epsilon-Fe$_5$Al$_8$(100)
functional: r²SCAN
E$_{surf}$: 1.64 J/m^2

Cu3Pd13S7 (R3m), (01-12) surface
functional: RPBE
E$_{surf}$: 0.75 J/m^2

MgBeO2 (I-42d), (103) surface
functional: r²SCAN
E$_{surf}$: 1.62 J/m^2

BaBiO(BO$_3$) (Pnma), (100) surface
functional: r²SCAN
E$_{surf}$: 0.41 J/m^2

NbAs(110) (I4$_1$md)
functional: r2SCAN+rVV10
E$_{surf}$: 2.26 J/m^2

SrAl$_2$As$_2$O$_7$(10-11) (R32)
functional: r²SCAN
E$_{surf}$: 0.76 J/m^2

monoclinic Cu₂CdGeSeS₃ (No. 8), (221)-oriented surface
functional: r²SCAN
E$_{surf}$: 0.51 J/m^2

LaNi$_3$PdGa(111) (P2/m), no spin
functional: r²SCAN
E$_{surf}$: 1.62 J/m^2

Ba$_3$PdCd$_3$(001) (C2/m)
functional: r²SCAN
E$_{surf}$: 0.49 J/m^2

NbCuSi (Pnma), (101) surface
functional: r²SCAN
E$_{surf}$: 2.33 J/m^2

Sc$_3$Rh$_2$Ga$_9$(130) (Immm)
functional: r²SCAN
remark: perhaps lowered by a distortion
E$_{surf}$: 1.28 J/m^2

TaPt$_3$(12-2) (P2$_1$/m)
functional: r²SCAN
E$_{surf}$: 2.22 J/m^2

Ni$_3$RhSi$_8$(110) (Pm-3m), no spin
functional: RPBE
E$_{surf}$: 1.03 J/m^2

antiperovskite Mn$_3$CuN(100)
functional: r²SCAN
E$_{surf}$: 1.56 J/m^2

CsCu$_4$Se$_3$(103) (P4/mmm)
functional: r²SCAN
E$_{surf}$: 0.25 J/m^2

PbLa$_2$S$_4$(112) (I-42d)
functional: r2SCAN+rVV10
E$_{surf}$: 0.75 J/m^2